Computed values

Compound, Space group, System, Method, Remark, Result
tetragonal Nd2Bi3SbO8I2, I4mm, -, GGA-PBEsol, -, E_form -2.0 eV per atom
orthorhombic In8PAs6Sb, Fmm2, "substitutional Ge on the In site (next to 2 As, 1 P and 1 Sb), 1 out of 16", r²SCAN, doubtful, ΔE_sub 1.3 eV
tetragonal BaNiGe(101), P4/nmm, 11.3 Å thick film, PET-OMat-S (machine-learned potential), -, surface formation energy 0.4 J/m²
MgTeMoO6, P21212, "sheet, 2 layers", optB88-vdW, doubtful, directionally averaged hole effective mass (harmonic mean) 3.302 mₑ